Calculated properties

magnesium-doped ZrO2 in the polar Pca2_1 phase, Mg on 3.12% of cation sites with compensating V_O on 1.56% of O sites, clamped to the polar phase's (001) plane at +3% biaxial strain, in its own lowest orientation, one quasi-random Zr31MgO63 cell / GGA-PBEsol (remark: not checked against measurements) / theoretical bandgap energy (counting any defect levels): 3.6 eV
planar-constrained hexagonal h-GaN with 12.5% of the cations replaced by Ca and 12.5% by Zr, stress-free, one quasi-random Ga36Ca6Zr6N48 cell / HSE06 on r²SCAN+rVV10 geometries (remark: this method missed its lab check) / theoretical bandgap energy (counting any defect levels): 2.3 eV
α-cristobalite SiO2(101) with a single-silanol density of 4.9 nm⁻², band of the bend of OH bonded to Si (mixed with the Si-O stretch of OH bonded to Si; 2 modes per cell) at the reacting site before the step O-HfCl3* + NH3 → O-HfCl2(NH2)* + HCl (earlier: HfCl4 binds at O-H and loses Cl as HCl), 1.6 nm² cell / GGA-PBEsol (remark: not checked against measurements; rough, from few k-points) / infrared intensity per cell, sum of the two in-plane polarizations: 220 km/mol
conversion of Y(OH)2(OYCl2(H2O))(H2O) into YCl2(OH)(H2O) and Y(OH)3(H2O) by reaction with H2O in water, undissociated molecules at 1 mol/L in pure water, no explicit solvent / LC-ωPBE-D3(BJ)/SMD//B3LYP-D4 (remark: checked against only a few measurements) / Gibbs free energy of reaction at 25 °C: 43.3 kJ/mol
acetic acid adsorbed on Si0.5Ge0.5(100)-(2×1), with one H on each dimer atom, coverage 0.82 per nm², intact / RPA@PBEsol//r²SCAN+rVV10 (remark: not checked against measurements; one random arrangement of the alloy; at best metastable, as a reacted form is lower in r2SCAN+rVV10) / E_ad (negative values indicate attraction to the surface): -0.29 eV
amorphous indium gallium oxide with an atomic In:Ga ratio of 3:1, O atom (bonded to 4 In; 2.37 Å from the defect) at an O vacancy holding two H (charge +2; as one H on metal and a hydroxyl; the missing O was bonded to 2 In and 2 Ga; nearest metals Ga at 2.0 Å, In at 2.2 Å, Ga at 2.2 Å, In at 2.7 Å and Ga at 3.4 Å) / HSE06 on r²SCAN geometries (remark: such values missed their lab check; a learned potential made the glass) / ¹⁷O QCC (C_Q): 1.88 MHz
NH2- and H-covered AlN(10-10), each outermost Al bearing one NH2 and each outermost N one H, reaction N-H* + AlMe2(OiPr) → N-AlMe(OiPr)* + CH4 (first ligand exchange), 0.93 nm² cell / transition-state theory on ωB97M-V//r²SCAN+rVV10 (remark: r2SCAN+rVV10 missed its lab check on barriers; a higher saddle may lie on the way; other bonds change too) / log10 k_ads→TS (k in s⁻¹) at 100 °C: -5.0 / log10 k_ads→TS (k in s⁻¹) at 200 °C: -1.4 / log10 k_ads→TS (k in s⁻¹) at 300 °C: 1.0 / log10 k_ads→TS (k in s⁻¹) at 400 °C: 2.7
(0001) face of beta-Si3N4 carrying 6.0 NH2 sites and 6.0 NH sites per nm², band of the N-C stretch of CH3 bonded to N (mixed with the C-C stretch of CH3 bonded to C; the 2nd highest in wavenumber of 3 such; one mode per cell) at the reacting site after the step N-H* + Hf(NEtMe)4 → N-Hf(NEtMe)3* + HNEtMe, 1.5 nm² cell / rev-vdW-DF2 (remark: not checked against measurements; the product may have lower forms) / out-of-plane IR intensity per cell: 6.4 km/mol
reaction CH3NH2* → CH3* + NH2* on Si/Ti-terminated C54-TiSi2(131) (axes a < b < c) / optB88-vdW//rev-vdW-DF2 (remark: the same calculation in rev-vdW-DF2 missed its lab check) / transition-state energy relative to the adsorbed reactant: 1.85 eV / E_TS relative to the gas-phase reactant: 0.19 eV
surface reaction Al(C2H5)(ads) + H(ads) → Al(ads) + C2H6(ads) on Al-terminated Al3Ta(110) / rev-vdW-DF2 (remark: this method missed its lab check; a lower minimum lies just before the saddle) / barrier height from the separately adsorbed reactants: 1.24 eV
amorphous oxide with a metal composition of In:Ga:Zn = 2:1:2, O atom (bonded to 2 In, 1 Ga and 1 Zn; 3.47 Å from the defect) at interstitial H (charge -1; as a hydroxyl; nearest metals Ga at 2.3 Å, In at 2.4 Å, In at 2.6 Å, Zn at 2.7 Å and In at 2.9 Å) / r²SCAN (remark: not checked against measurements; a learned potential made the glass; metals trap two of the electrons, and in HSE06 such forms are almost never as stable as charge +1; without the cell's charged background, about 0.2 eV higher per unit of positive charge; with the core hole its sign may differ) / O 1s binding energy shift in the initial-state approximation, relative to the O mean in the pristine film: -0.26 eV / initial-state O 1s core-level binding energy shift relative to the same atom in the defect-free structure: 0.05 eV
Cu2O(100) with 5.6×10¹⁴ cm⁻² bridging OH (copper native oxide model), reaction O-H* + CoCp(CO)2 → O-Co(CO)2* + CpH (CoCp(CO)2 = dicarbonyl(cyclopentadienyl)cobalt), 1.43 nm² cell, gas at 10 Pa / transition-state theory on HSE06-D3(BJ)//r²SCAN+rVV10 (remark: r2SCAN+rVV10 missed its lab check on sticking probabilities; a structure isn't fully relaxed; its electronic state is in doubt; with estimated vibrations) / log10 of the net rate per site in s⁻¹ at 150 °C, ignoring competing reactions: -13.1 / log10 of the net rate per site in s⁻¹ at 250 °C, ignoring competing reactions: -10.8 / log10 of the net rate per site in s⁻¹ at 350 °C, ignoring competing reactions: -9.3 / log10 of the net rate per site in s⁻¹ at 450 °C, ignoring competing reactions: -8.1